We ran GGA-PBEsol on N substituting for O in orthorhombic Ba₃SnO (Imma) (1 of 6 replaced) and found that its substitution energy E_sub is 4.08 eV. When Ta substituting for W (site 1 of 3) in monoclinic NbW₃Se₆Te₂ (Pm) (1 of 6 replaced) is calculated with optB88-vdW (remark: doubtful: it includes the strain energy of another functional's geometry), the substitution energy E_sub is -0.98 eV. When P substituting for F in orthorhombic Sr₅Pb₃F (Fmmm) (1 of 4 replaced) is calculated with r2SCAN+rVV10 (remark: doubtful: a label or description may not fit the structure that was computed), the substitution energy E_sub is 5.38 eV. We ran GGA-PBEsol on Rh substituting for Al in tetragonal NiAl₂O₄ (I4₁/amd) (1 of 8 replaced) and found that its substitution energy E_sub is 5.50 eV. When Ag substituting for Pt in rhombohedral PtPd₃Al₃Si (R3) (1 of 4 replaced) is calculated with MACE-MPA-0 (machine-learned potential), the substitution energy E_sub is 2.23 eV. When Ga substituting for B in rhombohedral Al₆BAs₇ (R3m) (1 of 4 replaced) is calculated with HSE06 hybrid DFT (remark: doubtful: it includes the strain energy of another functional's geometry), the substitution energy E_sub is -2.49 eV. We ran GGA-PBEsol on Sn substituting for Nb in palmierite-type Ba3Nb2O8 (R-3m) (1 in 4) and found that its substitution energy E_sub is 7.13 eV. We ran HSE06 hybrid DFT on In substituting for Ga in Ga2Te5 (I4/m) (1 in 8) and found that its substitution energy E_sub is 0.05 eV.